Calculations on tetragonal HfVO₄ in P4̄2₁m with TPSS yield an electronic density of states near the Fermi level (within about 0.4 eV) of 0.348 states/eV per atom, a spin polarization ratio near the Fermi energy of 99.74 % and a max. atomic spin moment m_s of 1.018 μ_B.
With MGGAC, we obtain for tetragonal Ni₆CoSi₇ in P4/mmm an electronic density of states near the Fermi level (within about 0.4 eV) of 0.325 states/eV per atom.
Calculations on orthorhombic ZrTiTa₂Si₄Ge₄ in Pmm2 with SOGGA yield an electronic density of states near the Fermi level (within about 0.4 eV) of 0.513 states/eV per atom.
Calculations on monoclinic Ru₆Al₄SiGe in C2/m with DFT (PBEsol) yield an electronic density of states near the Fermi level (within about 0.4 eV) of 0.564 states/eV per atom.
Calculations on tetragonal Ag₂PdAuSn₂ in P4/nmm with HSEsol yield an electronic density of states near the Fermi level (within about 0.4 eV) of 0.275 states/eV per atom.
With DFT (PBEsol), we obtain for orthorhombic Au₄In₃Sb in Fmmm an electronic density of states near the Fermi level (within about 0.4 eV) of 0.390 states/eV per atom.
With r2SCAN+D3(BJ)-ATM, we obtain for orthorhombic TaSe₅ in Cmcm an electronic density of states near the Fermi level (within about 0.4 eV) of 0.332 states/eV per atom.
Calculations on In3Ga3PSb5 in Pmm2 with LDA (VWN) yield an electronic density of states near the Fermi level (within about 0.4 eV) of 0.404 states/eV per atom.
With HSE12s, we obtain for tetragonal Mo₂Co₅NiAl₄ in I4/mmm an electronic density of states near the Fermi level (within about 0.4 eV) of 0.280 states/eV per atom.
With r2SCAN+rVV10, we obtain for C8H24Cl2AuN4O8 in P-1 an electronic density of states near the Fermi level (within about 0.4 eV) of 0.060 states/eV per atom.
Calculations on orthorhombic VSe in Pnma with DFT (PBEsol) yield an electronic density of states near the Fermi level (within about 0.4 eV) of 0.896 states/eV per atom.
With r2SCAN meta-GGA, we obtain for trigonal In₃AsSb₂ in P3̄m1 (+1.6% axial strain in the [0001] direction) an electronic density of states near the Fermi level (within about 0.4 eV) of 0.492 states/eV per atom, a total energy per atom referenced to zero strain of 1.342 meV/atom and a uniaxial stress σ (positive in tension) of 0.939 GPa.
With PBEsol+SOC, we obtain for orthorhombic Nb₂WVO₈ in Cmmm (remark: not the ground state) an electronic density of states near the Fermi level (within about 0.4 eV) of 0.547 states/eV per atom, a max. atomic spin moment m_s of 1.763 μ_B and a maximum absolute m_orb over all atomic sites of 0.036 μ_B.
Calculations on FeCoNi6 in Cmcm (+0.5% biaxial strain in the (010) plane) with DFT (PBEsol) yield an electronic density of states near the Fermi level (within about 0.4 eV) of 1.102 states/eV per atom, a spin polarization ratio near the Fermi energy of -65.45 %, a max. atomic spin moment m_s of 2.826 μ_B, a total energy per atom referenced to zero strain of 0.404 meV/atom and a mean in-plane stress (negative in compression) of 1.295 GPa.
With DFT-LDA, we obtain for C12H12I4CuN2 in P-1 (remark: doubtful: a missing or small moment may come from starting with too little spin, or none) an electronic density of states near the Fermi level (within about 0.4 eV) of 0.109 states/eV per atom.
With PBEsol+SOC, we obtain for orthorhombic In₃Ga₃AsSb₅ in Pmm2 an electronic density of states near the Fermi level (within about 0.4 eV) of 0.406 states/eV per atom.